Computed values

GFN1-xTB (tight binding) gives Si2GeSn (Cm) (+1.8% shear strain between [010] and [100]) (remark: doubtful: the cells may differ in a second way, such as a distortion that only some of them made, so their differences needn't come from the stated change) a strain energy of 0.088 meV per atom and a shear stress τ of 0.374 GPa.
PET-OMat-S (machine-learned potential) predicts that lonsdaleite (C) (P63/mmc) (-1.5% biaxial strain in the (10-10) plane) has a strain energy of 10.20 meV per atom and a mean in-plane stress σ_∥ (positive = tensile) of -19.49 GPa.
PET-OMat-S+D3(BJ) (machine-learned potential) gives BaNCSCl (P21/m) (-1.5% uniaxial strain along [010]) a strain energy of 0.549 meV per atom and a uniaxial stress (+ tensile, − compressive) of -0.486 GPa.
r2SCAN meta-GGA gives calcium metaniobate (P4₂/mnm) (biaxial ε_∥ = -2.4%, (001) plane) (remark: doubtful) a strain energy of 15.75 meV per atom.
DFT (PBEsol) gives CuPt-type InGaAs₂ ((0001) biaxial strain, ε_∥ = +2.4%, ε_⊥ = 0) a strain energy of 12.13 meV per atom and a mean in-plane stress σ_∥ (positive = tensile) of 3.103 GPa.
PET-OMAD-S (machine-learned potential) predicts that wurtzite gallium arsenide (+2.4% [112̄0] uniaxial strain) has a strain energy of 3.706 meV per atom and a uniaxial stress (+ tensile, − compressive) of 2.185 GPa.
DFT (PBEsol) predicts that cubic perovskite barium titanate (biaxial ε_∥ = +1.5%, (110) plane) has a strain energy of 6.206 meV per atom and a mean in-plane stress σ_∥ (positive = tensile) of 5.363 GPa.
r2SCAN meta-GGA predicts that In₂TeS (Fmmm) (biaxial ε_∥ = +3%, (010) plane) has a strain energy of 9.471 meV per atom and a mean in-plane stress σ_∥ (positive = tensile) of 1.644 GPa.